First-principles data

| crystal | space group | functional | remark | E_form [eV per atom] | experimental value |
|---|---|---|---|---|---|
| ordered SnS1.5Se0.5 | #156 | MACE-MPA-0+D3(BJ) (machine-learned potential) | - | -0.5 | - |
| ZrV2TaSi8 | #21 | PET-OMat-S (machine-learned potential) | - | -0.4 | - |
| Al7As3Sb4 | #8 | PET-OMAD-S (machine-learned potential) | - | -0.2 | - |
| Cu2Nb3S6Te | #38 | PET-OMAD-S (machine-learned potential) | - | -0.9 | - |
| HfTa3Al2C2 | #156 | DFT (LDA) | doubtful: it includes the strain energy of another functional's geometry | -0.6 | - |
| InAl2As3 | #119 | PET-MAD-S 1.6+D3(BJ) (machine-learned potential) | - | -0.5 | - |
| SiC | #194 | WC | doubtful: it includes the strain energy of another functional's geometry | 0.5 | SiC (phase not stated): formation enthalpy -65.3 kJ/mol (298 K, marked uncertain) |
| Hf3VO8 | #12 | WC | - | -3.4 | - |
| CaLaV3O7 | #4 | PBE+U | - | -2.9 | - |
| Al4PAs2Sb | R3m | PET-MAD-S 1.6 (machine-learned potential) | - | -0.5 | - |
| TaHf2C3 | #71 | PET-MAD-S 1.6 (machine-learned potential) | - | -1.0 | - |
| Sr2HfRuO6 | #87 | revTPSS | doubtful: it includes the strain energy of another functional's geometry | -2.6 | - |
| tetragonal perovskite RbTaO3 | - | MACE-MPA-0 (machine-learned potential) | - | -2.7 | - |
| MoN | P63/mmc | MACE-MPA-0 (machine-learned potential) | - | -0.4 | MoN (phase not stated): formation enthalpy -70 kJ/mol |
| TiPdSi2 | #31 | DFT-PBE | doubtful: it includes the strain energy of another functional's geometry | -0.5 | - |
| ordered Na0.4Li0.6F | #139 | PW91 | doubtful: it includes the strain energy of another functional's geometry | -2.9 | - |
| HfZr2Ti3N6 | P3m1 | SevenNet-0 (machine-learned potential) | - | -1.7 | - |
| TlGaSeTe | #164 | PBE+D3(BJ) | - | -0.2 | - |
| NaAg2SbS4 | I-42m | DFT (LDA) | - | -0.4 | - |
| VGe2As | #160 | DFT-PBEsol | doubtful: it includes the strain energy of another functional's geometry | 0.1 | - |
| SnCd3Se2Te2 | #99 | rev-vdW-DF2 | - | -0.4 | - |
| TaSnS2Se2 | #187 | DFT-PBEsol | doubtful: it includes the strain energy of another functional's geometry | -0.4 | - |
| Fe3RhCo2 | Pmma | DFT (LDA) | doubtful: it includes the strain energy of another functional's geometry | 0.1 | - |
| HfTa4C5 | #166 | PET-OMAD-S (machine-learned potential) | - | -0.8 | - |